At the hybrid DFT (HSE06) level, weberite-type MgAg2InF7 shows a computed largest energy gap near the Fermi level of 3.438 eV and a computed energy of the lowest unoccupied state relative to the highest occupied state of 3.438 eV. According to DFT-LDA, orthorhombic FeSbO4 [Cmmm, no. 65] has a magnetic moment of 0.75 μB/atom. According to hybrid DFT (HSE06), a neutral Zn vacancy in Sc3Co2Zn3 [P-62m] (24-atom cell, from the pure elements) (remark: doubtful: it includes the strain energy of another functional's geometry) has an E_form of 1.04 eV. At the DFT (r2SCAN) level, a (1 1 0)-oriented surface of monoclinic NbP2 [C2/m, no. 12] (slab thickness = 6.0 Å) (remark: doubtful) shows a work function φ of 5.00 eV. At the hybrid DFT (HSE06) level, the (110) surface of PtNi5 [P4/mmm] (10.9 Å film) shows a work function φ of 4.57 eV. At the MACE-MPA-0 (machine-learned potential) level, iron substituting for tin in tetragonal Zn2SnSiN4 [I-4, no. 82] (1/5 substitution) shows a ΔE_sub of 0.96 eV. According to PET-OMat-S (machine-learned potential), a neutral S-on-Br antisite in a sheet of ZrSHBr (48-atom cell, from the pure elements) has an E_form of 0.60 eV. At the DFT (PBEsol) level, neutral nickel on the selenium site in a sheet of NiSe2 (36-atom host supercell, Se-rich regime) shows an E_form of 2.28 eV. According to DFT (r2SCAN), the (11-20) surface of CaMg2PBi [P3m1] (6.7 Å film) has a computed energy band gap of 1.05 eV. At the HSE03 level, hafnium substituting for tungsten (site 1 of 2) in orthorhombic W3Mo3Al2 [Pmm2, no. 25] (1/12 substitution) shows a DOS near E_F (about ±0.4 eV) of 0.334 states/eV per atom. At the DFT (r2SCAN) level, the (010) surface of Au2GeBi2 [P-1] (18.0 Å film) shows a work function φ of 4.15 eV. According to DFT (PBEsol), rhombohedral PtAu8Ag6 [R-3, no. 148] has an E_form of 0.02 eV per atom. At the DFT-LDA level, a neutral vacant silicon site in tetragonal Fe3Si [P4/mmm, no. 123] (calculated in a cell of 32 atoms) shows a DOS near E_F (about ±0.4 eV) of 0.974 states/eV per atom, an electron spin polarization in an energy window around E_F of 11.09 %, a total magnetization of the cell of 27.11 μ_B and a max. atomic spin moment m_s of 2.218 μ_B. According to DFT (r2SCAN), orthorhombic Ni2In5Au3Ag2 [Imm2, no. 44] (remark: doubtful: the cell and its end members may not have kept one structure) has an alloy formation enthalpy from the P4/mmm parent compounds NiAu4Ag and NiIn4Ag of -70.40 meV per atom. At the RPA@r2SCAN level, Li3Al2GaS6 [Cm] (remark: doubtful: it includes the strain energy of another functional's geometry) shows an E_form of -1.38 eV per atom. At the HSE03 level, the (110) surface of Sc2RuSn [P4/mmm] (4.5 Å film) (remark: doubtful: it includes the strain energy of another functional's geometry) shows a surface energy per unit area of 1.38 J m-2. According to DFT (r2SCAN), monoclinic HfZr3Ta2N6 [Cm, no. 8] has an a-axis lattice constant of 12.24 Å, a lattice constant b of 3.095 Å and a lattice parameter c of 7.698 Å. According to r2SCAN+SOC, a (0 1 0)-oriented surface of monoclinic IrPtGe2 [P2_1/m, no. 11] (slab thickness = 7.4 Å) (remark: doubtful: it includes the strain energy of another functional's geometry) has a surface energy per unit area of 1.61 J m-2. According to rev-vdW-DF2, a sheet of rhombohedral Tl2O [R-3m, no. 166] (4 ML) has a computed smallest direct gap of 0.845 eV. At the r2SCAN+rVV10 level, a (0 0 1)-oriented surface of tetragonal Na2CdSiSe4 [I-42m, no. 121] (slab thickness = 9.9 Å) shows a computed smallest direct gap of 0.237 eV. At the hybrid DFT (HSE06) level, neutral hydrogen in an interstitial position in orthorhombic Sc4Sb3Se [Cmmm, no. 65] (32-atom supercell, elemental reference states) (remark: doubtful: it includes the strain energy of another functional's geometry) shows an E_form of 0.48 eV. At the PBEsol+SOC level, a (1 0 0)-oriented surface of tetragonal UAsTe [P4/nmm, no. 129] (slab thickness = 4.1 Å) (remark: doubtful) shows a max. atomic spin moment m_s of 0.735 μ_B and a largest magnitude of the atomic orbital moment μ_L of 1.520 μ_B. According to DFT (PBEsol), Ti2V2Ir [I4/mmm] has a DOS near E_F (about ±0.2 eV) of 0.995 states/eV per atom. According to OFR2, orthorhombic UOs2Si2 [Fmmm, no. 69] has a DOS near E_F (about ±0.4 eV) of 0.717 states/eV per atom and a max. atomic spin moment m_s of 1.869 μ_B. At the r2SCAN+SOC level, a (11-20)-oriented surface of rhombohedral Ba2SeTe [R-3m, no. 166] (slab thickness = 9.5 Å) (remark: doubtful: it includes the strain energy of another functional's geometry) shows a surface energy per unit area of 0.58 J m-2. According to DFT (r2SCAN), a (1 0 0)-oriented surface of tetragonal YBiSe [P4/nmm, no. 129] (slab thickness = 6.3 Å) has a surface energy per unit area of 0.75 J m-2. According to OFR2, V substituting for Cr in TaWCr2 [Fm-3m] (1 in 16) (remark: doubtful: it includes the strain energy of another functional's geometry) has a ΔE_sub of -0.07 eV. According to DFT (PBEsol), Ge substituting for In (next to 2 P and 2 Te) in AgIn3P2Te2 [P-4m2] (1 in 12) has a ΔE_sub of 1.05 eV. According to DFT (PBEsol), a (0001)-oriented surface of rhombohedral Mn2Bi3 [R-3c, no. 167] (slab thickness = 8.7 Å) has a DOS near E_F (about ±0.2 eV) of 0.785 states/eV per atom, an electron spin polarization in an energy window around E_F of -8.48 % and a max. atomic spin moment m_s of 3.845 μ_B. At the DFT (PBEsol) level, beryllium substituting for tin in cubic Ta3Sn [Pm-3n, no. 223] (with 12.5% beryllium) (remark: doubtful: the average over energy may be far from the value at the Fermi level itself, and can even change the other way) shows a DOS near E_F (about ±0.4 eV) of 1.026 states/eV per atom. According to HISS, a (0 0 1)-oriented surface of orthorhombic EuHfS3 [Pnma, no. 62] (slab thickness = 12.9 Å) has a computed energy band gap of 1.87 eV. According to DFT (r2SCAN), Lu4Te3O4 [C2/m] has an average distance from O to its 4 nearest neighbors of 2.272 Å.